Calculated properties

MoVSe2Te2 (P3m1)
functional: r²SCAN
density of states within about 0.4 eV of the Fermi level: 0.225 states/eV per atom
spin polarisation near the Fermi level: 16.83 %
largest spin moment on one atom: 1.135 μB

O2I (P21/c), neutral O_i, 24-atom cell, O-rich
functional: SevenNet-l3i5+D3(BJ) (machine-learned potential)
defect formation energy: 0.5 eV

ScAlCl6 (scandium aluminum chloride) (R3), neutral V_Cl (site 2 of 2), 32-atom cell
functional: HSE06
calculated widest gap near the Fermi level: 4.717 eV
net spin moment of the cell: 1 μB
largest spin moment on one atom: 0.469 μB

L12 AuCu3, Mg_Cu, 4.17% Mg
functional: HISS
remark: doubtful
density of states within about 0.4 eV of the Fermi level: 0.229 states/eV per atom

Fe-Co-Pd compound Fe3Co2Pd (P4/mmm)
functional: EAM (force field)
remark: doubtful: it relaxed to a cell whose proportions differ from the given one's by over 8%
lowest optical phonon at the zone centre (negative if imaginary): 119.9 cm⁻¹

Nb-Cu compound Nb5Cu (P4/mmm), (110) surface, 9.3 Å film
functional: r²SCAN
surface energy: 2.3 J/m²

Ir-Ni compound IrNi (I41/amd), (100) surface, 3.6 Å film
functional: PBEsol
surface energy: 2.9 J/m²

SrAg2Te2 (P-3m1)
functional: SevenNet-l3i5 (machine-learned potential)
energy of formation: -0.8 eV per atom

Ta-Mo compound Ta6Mo (R-3), (10-11) surface, 8.2 Å film
functional: EAM (force field)
surface energy: 2.5 J/m²

SnSi2GeSe8 (C2)
functional: BEEF-vdW
calculated band gap: 1.5 eV

Rb2HOBr (P21/m), (010) surface, 6.6 Å film
functional: HSE06
electron affinity: 1.2 eV

Hf6PtBi (Pm-3), neutral Bi vacancy, 32-atom cell, from the pure elements
functional: r²SCAN
defect formation energy: 3.6 eV

Y-Zn-Ga compound YZn2Ga2 (I4/mmm)
functional: r2SCAN+rVV10+SOC
energy of formation: -0.5 eV per atom

tolovkite (IrSbS) (P213), (001) surface, 15.1 Å film
functional: r2SCAN+rVV10
electron affinity: 4.6 eV

Zn6Se5Te (P3m1)
functional: r²SCAN
lattice constant a: 4.052 Å
lattice constant c: 19.98 Å

Y2ZrP3 (yttrium zirconium phosphide) (I4/mmm), neutral Zr_i, 30-atom cell, from the pure elements
functional: PBEsol
defect formation energy: 3.5 eV